Calculations on Ba2CaCu2Tl2O8 (space group I4/mmm) with LDA yield an average DOS within approximately ±0.4 eV of the Fermi level of 0.148 states/eV per atom. Calculations on triclinic copper tungstate (+3% uniaxial strain along [001]) with rSCAN yield an average DOS within approximately ±0.4 eV of the Fermi level of 0.333 states/eV per atom. Calculations on VSnS3Se (space group Ima2) (-1% biaxial strain in the (001) plane) with r2SCAN yield an average DOS within approximately ±0.4 eV of the Fermi level of 0.460 states/eV per atom, a DOS spin polarization near EF of 69.19 %, a max. atomic spin moment ms of 1.235 Bohr magnetons, a ΔE vs. the undeformed cell of 1.207 meV per atom and a mean in-plane stress (negative in compression) of -0.793 GPa. Calculations on W8SiC3 (space group R-3m) with r2SCAN+rVV10 yield an average DOS within approximately ±0.4 eV of the Fermi level of 0.570 states/eV per atom. With r2SCAN, we obtain for ReW3S7Te (space group P3m1) (remark: doubtful) an average DOS within approximately ±0.4 eV of the Fermi level of 0.279 states/eV per atom, a DOS spin polarization near EF of 18.66 % and a max. atomic spin moment ms of 0.536 Bohr magnetons. With r2SCAN, we obtain for silver arsenate (space group P-43n) (-3% biaxial strain in the (001) plane) an average DOS within approximately ±0.4 eV of the Fermi level of 0.244 states/eV per atom, a ΔE vs. the undeformed cell of 7.993 meV per atom and a mean in-plane stress (negative in compression) of -2.841 GPa. Calculations on ZrNbCAs (space group P-3m1) (+1.2% biaxial strain in the (10-10) plane) with r2SCAN yield an average DOS within approximately ±0.4 eV of the Fermi level of 0.360 states/eV per atom, a ΔE vs. the undeformed cell of 4.915 meV per atom and a mean in-plane stress (negative in compression) of 4.107 GPa. With PBEsol, we obtain for divanadium phosphide (space group Pnma) an average DOS within approximately ±0.4 eV of the Fermi level of 0.827 states/eV per atom.